{"compound": "cubic ScTiCo6", "space_group": "No. 225", "method": "r²SCAN", "√⟨v_F²⟩ [10⁵ m/s]": 3.56, "majority-spin plasma frequency squared minus minority-spin plasma frequency squared [eV²]": -1.1}
{"compound": "Ni4P", "space_group": "P-421c", "method": "r²SCAN", "√⟨v_F²⟩ [10⁵ m/s]": 2.08}